Computed values

formula  symmetry  case  theory  remark  result
zirconium  P6_3/mmc  vacancy-mediated migration of calcium, substitutional on the Zr site, paired with V_Zr  r²SCAN  not checked against measurements  migration energy for three-dimensional diffusion 0.82 eV; highest transition-state energy among the impurity hops, referenced to the ground-state impurity–vacancy complex 0.23 eV; impurity–vacancy binding energy (positive if attractive) 0.26 eV
amorphous In-Ga-Zn oxide (In:Ga:Zn = 1:3:6)  -  Zn atom (bonded to 4 O at 1.94 to 2.04 Å) (the lower in coupling of 2 such), defect-free, quenched sample 6  LAK on r2SCAN geometries  such values missed their lab check; a learned potential made the glass  ⁶⁷Zn quadrupolar coupling constant C_Q -9.0 MHz
hydroxylated (-111) face of monoclinic-phase ZrO2 bearing 4.5 bridging OH groups per square nanometer  -  surface Zr atom (bonded to 6 O; 1.8 Å below the adsorbate-free surface's top heavy atom) beside intact adsorbed Ta(NMe2)5, adsorbed at an areal density of 0.75/nm²  HSE06 ΔSCF on r2SCAN+rVV10 geometries  its lab check passed, but had no case like this; its calibration, in a metal, may not carry over; at best metastable, as a reacted form is lower; a bond of the surface opens; less sure, as electrons probably drifted into a level that the hole pulls down; less sure for a transition metal in a compound  BE(Zr 3d5/2) relative to E_vac of the surface prior to adsorption (single-line experimental calibration) 186.17 eV
pristine Ru(0001) slab  -  band of the rock of CH3 bonded to three Ru (4 modes per cell) at the reacting site before the step AlMe2* → AlMe* + Me* (earlier: AlMe3 monomer dissociates at its bond to Me), A_cell = 1.0 nm²  r2SCAN+rVV10  not checked against measurements; one Me had left the Al atom beforehand, which the equation doesn't show; other bonds also changed, which the equation doesn't show  infrared band strength per cell for out-of-plane polarisation 0.0 km/mol
the reaction IrF6* → IrF5* + F* on Al/Ir-terminated IrAl(110) precovered with 2.9 CH3CH(CH2)CH3 per nm²  -  1.02 nm² cell  r2SCAN+rVV10//rev-vdW-DF2  the same calculation in rev-vdW-DF2 missed its lab check on clean surfaces' barriers; any barrier to entering the layer is left out  saddle-point energy with respect to the gaseous reactant -5.62 eV
homogeneous gas reaction Al(CH3)2Cl + GeH2 → Al(GeH2Cl)(CH3)2 (bond insertion)  -  -  ωB97X-D3(BJ)  -  Al–Cl bond distance (reacting bond, first reactant) 2.11 angstrom; Al–Cl Mayer bond order in the first reactant (reacting bond) 1.14; Hirshfeld atomic charge on aluminum in reactant 1 0.58 e
Mo(CO)6 on NH2/H-terminated Si(100)-(2×1), one of each per dimer, with the NH2 groups all on one side of the dimer row  -  non-dissociative adsorption, θ = 0.85 nm⁻²  HSE06-D3//r2SCAN+rVV10  not checked against measurements  E_slab+ads − E_slab − E_ads,free -0.60 eV
periclase (magnesium oxide)  -  hydrogen–boron complex (H_i–B_Mg), charge +1, spin 1/2, about Cs symmetry, nucleus: Mg with 6 O at 2.03 to 2.12 Å and 1 B at 2.52 Å, 2.52 Å from the atom with the most spin, mean of 2 alike  r2SCAN on HSE06 geometries  this charge is never the stable one  ²⁵Mg quadrupolar coupling constant CQ -0.76 MHz; local spin population from Voronoi analysis 0.003 electrons
O-O-bond-conserving cleavage of the Si-N bond of Si(NHSiH3)2(OH)-NHSiH3 by anionic HO2⁻ in water (cluster model of silicon nitride)  -  3 extra explicit H2O, [etchant] = 1 M, associative pathway  r2SCAN-D4/SMD//B3LYP-D4  this method missed its lab check  G_rel of the product complex (25 °C, reference: infinitely separated reactants) -21.6 kJ/mol
α-gallium nitride  -  vacancy–manganese complex (Va_Ga–Mn_Ga), charge +1, spin 2, about C1 symmetry, nucleus: Ga with 4 N at 1.93 to 1.94 Å, 4.53 Å from the atom with the most spin  r2SCAN on HSE06 geometries  a state with opposed spins is lower; the ground state is unsure; the isotropic part lacks core polarization; in a test radical the isotropic part was over 25% off the all-electron value  Fermi contact term for ⁶⁹Ga -25.8 MHz; Ga-69 dipolar hyperfine constant A_dip (A∥ = A_iso + 2A_dip) -0.26 MHz
non-crystalline Ga-Zn oxide of metal composition Ga:Zn = 2:1  -  Zn atom (bonded to 4 O; to 5 O without the defect; 2.52 Å from the defect) at an O vacancy (charge 0; the missing O was bonded to 2 Ga and 2 Zn; nearest metals Ga at 1.6 Å, Ga at 1.8 Å, Zn at 2.5 Å, Zn at 2.6 Å and Zn at 2.8 Å)  r²SCAN  not checked against measurements; a learned potential made the glass; with the core hole its sign may differ  initial-state Zn 1s core-level shift (CLS) from the mean Zn binding energy in the defect-free film 0.01 eV; initial-state Zn 1s core-level binding energy shift relative to the same atom in the defect-free structure 0.24 eV
the reaction CH2CH* → CH2C* + H* on Rh(100)  -  -  harmonic transition-state theory on optB88-vdW//rev-vdW-DF2  the same calculation in rev-vdW-DF2 missed its lab check on barriers  lg(k_fwd/s⁻¹) at 200 °C 8.9; lg(k_fwd/s⁻¹) at 300 °C 9.8; lg(k_fwd/s⁻¹) at 400 °C 10.3; log₁₀(k_−1/s⁻¹), reverse step, per site with θ = 1 for each reacting adsorbate, T = 300 °C 5.8
beta-gallium oxide  -  sulfur–lithium complex (S_O–Li_Ga), charge +1, spin 1/2, on the Ga site with 4 O at a mean 1.84 Å and the O site with 3 Ga at a mean 1.91 Å, about C1 symmetry, nucleus: O with 3 Ga at 1.84 to 1.90 Å, 3.22 Å from the atom with the most spin  HSE06  this charge is never the stable one  principal component of A(¹⁷O) with the smallest absolute value -5.70 MHz; ¹⁷O HFC principal value Aii (second largest in magnitude) -5.86 MHz; principal component of A(¹⁷O) with the largest absolute value -15.9 MHz; core-polarization contribution to the ¹⁷O isotropic hyperfine coupling constant 2.50 MHz
non-crystalline In–Ga–Zn oxide with [In]:[Ga]:[Zn] = 2:1:2  -  O atom (neighbours Ga at 1.82 Å (which has 4 O), Zn at 2.01 Å (4 O), In at 2.28 Å (5 O), In at 2.46 Å (6 O); 3.28 Å from the defect) at an O vacancy (charge +2; the missing O was bonded to 3 In; nearest metals In at 2.3 Å, In at 2.4 Å, In at 2.5 Å, Zn at 3.2 Å and In at 3.4 Å)  LAK ΔSCF on r2SCAN geometries  not checked against measurements; a learned potential made the glass; includes a lasting rearrangement of the glass; without the cell's charged background, about 0.2 eV higher per unit of positive charge  core-electron binding energy shift ΔCEBE of O 1s from the O mean in the defect-free film 0.39 eV
the gas-phase protolysis RuF5 + HBr → RuBrF4 + HF  -  -  ωB97X-D3(BJ)  -  Ru–F bond distance (reacting bond, first reactant) 1.83 angstrom; Ru–F Mayer bond order in the first reactant (reacting bond) 0.89; Hirshfeld atomic charge on ruthenium in reactant 1 1.02 e; bond distance d(H–Br) (reactant 2, reacting bond) 1.42 angstrom; MBO of the reacting H–Br bond in reactant 2 0.99
non-crystalline In-Zn oxide of metal composition In:Zn = 5:1  -  In atom (bonded to 6 O; 3.29 Å from the defect) at interstitial H (charge -1; as H on metal; nearest metals In at 1.9 Å, In at 2.0 Å, In at 2.9 Å, In at 3.1 Å and In at 3.3 Å)  LAK on r2SCAN geometries  such values missed their lab check, which had only other elements; a learned potential made the glass; usually not the lowest form at this charge; includes a lasting rearrangement of the glass  C_Q (e²qQ/h) of ¹¹⁵In -128 MHz
TaC  Fm-3m  free-standing 0.43 nm diameter [111] nanowire, 10 atoms per repeat, as Ta5C5  r²SCAN  partly reconstructed from the ideal cut; magnetic here, unlike the bulk, perhaps spuriously; another spin state competes; a lower magnetic state may have been missed  N(EF) 0.188 states/(eV atom)
amorphous In-Zn oxide (In:Zn = 2:1)  -  In atom (neighbours O at 2.07, 2.12, 2.15 and 2.18 Å; H at 1.84 Å; nearest metal Zn at 3.23 Å; 1.84 Å from the defect) at an O vacancy holding two H (charge 0; as two H on metals; the missing O was bonded to 3 In and 1 Zn; nearest metals In at 2.0 Å, In at 2.1 Å, In at 2.4 Å, Zn at 2.7 Å and In at 3.3 Å)  HSE06 on r2SCAN geometries  such values missed their lab check, which had only other elements; a learned potential made the glass  C_Q (e²qQ/h) of ¹¹⁵In -64 MHz; quadrupolar asymmetry 0.52
HNMe2 adsorbed on GaAs(100)-(2×2), ending in As dimers with one H each  -  non-dissociative adsorption, θ = 0.78 nm⁻²  r2SCAN+rVV10  -  shortest N_ads–As_surf bond distance 2.56 angstrom
reaction Rh(acac)3(g) + SiHCl3(g) + 5/2 H2(g) → RhSi(s) + 3 CH3CCH(g) + 3 CH2CO(g) + 3 HCl(g) + 3 H2O(g)  -  acac: acetylacetonate  optB88-vdW//rev-vdW-DF2  this method missed its lab check, putting depositions too far uphill  ΔEel for the reaction 10.39 eV; Gibbs free energy change at 200 °C for gaseous reactants and products each at 1 bar 3.63 eV; Gibbs free energy change at 300 °C for gaseous reactants and products each at 1 bar 2.33 eV; Gibbs free energy change at 400 °C for gaseous reactants and products each at 1 bar 1.04 eV
gas-phase reaction of Ir(hfac)(CO)2 with HI giving IrI(CO)2 and hexafluoroacetylacetone (enol form)  -  Hhfac: hexafluoroacetylacetone (enol), hfac: hexafluoroacetylacetonate  r2SCAN-D4//ωB97X-D3(BJ)  the same calculation in ωB97M-V missed its lab check on activation energies; a far lower saddle may exist  298 K enthalpy of the transition structure for elementary step 2 of 2 on the singlet PES relative to infinitely separated reactants 15.7 kJ/mol
reaction of adsorbed Co(tmeda)Cl2 with adsorbed SiI3 to give adsorbed Co(tmeda)Cl and adsorbed SiClI3 on Co/Si-terminated CoSi2(110)  -  tmeda: tetramethylethylenediamine  RPBE//rev-vdW-DF2  close to its periodic image, so may depend on the cell's size; only an estimate, as no saddle converged  E_act vs. separately adsorbed reactants 0.82 eV
subsurface boron occupying an interstitial position in Mo(100)  -  1.3 B atoms/nm², lowest-energy site 2.15–4.3 Å below the surface  BEEF-vdW on rescaled rev-vdW-DF2 geometries  the same calculation in rev-vdW-DF2 missed its lab check on pure metals  absorption energy of B relative to BH3(g) − 3/2 H2(g) (negative = exothermic) 0.39 eV; ΔE relative to on-surface B 2.50 eV
Mo(CO)6 on rutile SnO2(110) with a fluorinated surface of 4.7 terminal and 4.7 bridging F per nm²  -  non-dissociative adsorption, θ = 0.78 nm⁻²  r2SCAN+rVV10  the gap nearly closes, so it's sensitive to the cell and method  net charge of the adsorbed species by Bader partitioning 0.31 e; ΔE_vac on adsorption -1.43 eV; absolute value of the Hirshfeld magnetic moment on the adsorbate 0.32 μB
thermal ALD of Ni2Si on Ni-terminated δ-Ni2Si(100) (axes b < a < c) from Ni(dmap)2, then Si2H6  -  doses: 10 Pa for 2 s then 100 Pa for 10 s, with 5 s purges, dmap: 1-dimethylamino-2-propoxide  a mean-field microkinetic model on optB88-vdW//rev-vdW-DF2 (worse than guessing on published processes)  this model missed its lab check; growth from the precursor alone may be false; the model has no sink for the precursor's carbon, so any that stays limits growth; saturation is unsure, as dense layers rebuild the surface; no growth of Ni2Si, with solid SiO2 favoured; that may be false, as this functional puts deposition too far uphill  net Ni deposition per ALD cycle at 300 °C 0.00 atoms/nm²; net Si deposition per ALD cycle at 300 °C 0.00 atoms/nm²
the gas-phase ligand exchange In(CH3)3 + TiCl4 → In(CH3)2Cl + Ti(CH3)Cl3  -  -  PW6B95-D3(BJ)//ωB97X-D3(BJ)  not checked against measurements; part of the path wasn't followed, so the barrier may be higher  enthalpy of the singlet transition state relative to the separated reactants at 298 K -4.0 kJ/mol
Si2N2O  Cmc21  Mn on Si's site, net spin 3 μB at charge 0 and 4 μB at charge -1  DD-r2SCAN  such values missed their lab check  vertical emission energy for recombination of a conduction band electron with the defect in charge state 0 4.41 eV; Franck-Condon photoionization energy for electron release from charge -1 6.42 eV; vertical emission energy for radiative hole capture at charge state -1 1.63 eV; vertical photoionisation energy for hole release from charge state 0 3.63 eV
non-crystalline In–Ga–Zn oxide with [In]:[Ga]:[Zn] = 4:1:1  -  Ga atom (neighbours O at 1.83, 1.84 and 1.91 Å; H at 1.57 Å; nearest metal Ga at 2.98 Å; 1.57 Å from the defect) at an O vacancy with one H 3.5 Å away (charge -1; as H on metal; the missing O was bonded to 2 In and 1 Ga; the metals nearest to the vacant site are In at 1.7 Å, In at 1.8 Å, In at 2.1 Å, In at 3.0 Å and In at 3.6 Å)  r²SCAN  such values missed their lab check; a learned potential made the glass; it may ionize in a larger cell; metals trap two of the electrons, and in HSE06 such forms are almost never as stable as charge +1  C_Q(⁷¹Ga) 18.8 MHz; quadrupolar asymmetry 0.79
purple plague  Fm-3m  bromine at an interstitial site, lowest-energy site, Br coordinated by 4 Al and 1 Au, host Au pushed off lattice sites  r²SCAN  -  shortest bromine-aluminum distance 2.64 angstrom; shortest bromine-gold distance 3.20 angstrom; distance from Br to the nearest ideal Au lattice site (vacant) 0.76 angstrom
Si-N bond-breaking reaction in wet etching of silicon nitride (modeled as a Si(NH2)2(OH)-N(SiH3)2 cluster) by aqueous HF2⁻ with NH4⁺  -  associative mechanism, 3 additional explicit waters, preformed etchant complex at 1 mol/L  r2SCAN-D4/SMD//B3LYP-D4  this method missed its lab check; the change with temperature is unreliable; probably overstates the barrier, as another protonated group would leave first; another path, with a much lower barrier, may be taken instead; ωB97M-V's Si-N barriers are far below those from measured etch rates  log10 of the Eyring rate constant per bond (s⁻¹) at 80 °C and 1 M preassociated etchant 2.2
gas-phase ligand exchange Rh(EtCp)(chd) + AlCl3 → Rh(chd)Cl + Al(EtCp)Cl2  -  chd: 1,3-cyclohexadiene  ωB97X-D3(BJ)  -  entropy change of the reaction at 298 K and 1 bar 28.1 J/(mol K); change in zero-point energy on reaction -0.1 kJ/mol
Al2O3 layer on the (001) surface of silicon  -  O atom (bonded to 2 Al at 1.69 to 1.71 Å with an angle of 121°; 3.2 Å from the defect's centre; 2.4 Å into the amorphous Al2O3 from the interface) at a Si dangling bond (backed by two Si and one O) (charge 0; spin moment 1 μB; 0.6 Å into the Si from the interface) in a stack  HSE06 ΔSCF  atoms' shifts narrowly missed their lab check; one small model of the interface; the mean of any spin-split line  core-level shift (CLS) of O 1s from its mean binding energy inside the pristine (defect-free) amorphous Al2O3 -1.25 eV